Computed values

At the harmonic transition-state theory on r²SCAN+rVV10//rev-vdW-DF2 level, the reaction PhEt* + O* → cyclo[C(CHCH3)CHCHCHCHCH]* + OH* on Ru(0001) (PhEt: ethylbenzene) (remark: the same calculation in rev-vdW-DF2 missed its lab check on barriers; a lower path, on which other bonds change too, may exist) shows a log10(kf/s⁻¹) at 200 °C, per site at unit coverages of -2.7, a log10(kf/s⁻¹) at 300 °C, per site at unit coverages of 0.0, a log10(kf/s⁻¹) at 400 °C, per site at unit coverages of 1.9 and a log10 of the reverse reaction rate per site in s⁻¹ at unit coverages and 300 °C of 0.9.
At the harmonic transition-state theory on RPBE//rev-vdW-DF2 level, the elementary step SiHOC(CH3)(CHC(CH3)(O))(ads) → acac(ads) + SiH(ads) on the Mo(111) surface (acac: acetylacetonate) (remark: the barrier may be far too high, as the path may not begin at the reactant's lowest pose; no saddle, as the path falls straight to the products) shows a log10 of the forward rate constant in s⁻¹ at 200 °C of 9.7, a log10 of the forward rate constant in s⁻¹ at 300 °C of 10.3, a log10 of the forward rate constant in s⁻¹ at 400 °C of 10.7 and a log10 of the reverse reaction rate per site in s⁻¹ at unit coverages and 300 °C of 4.9.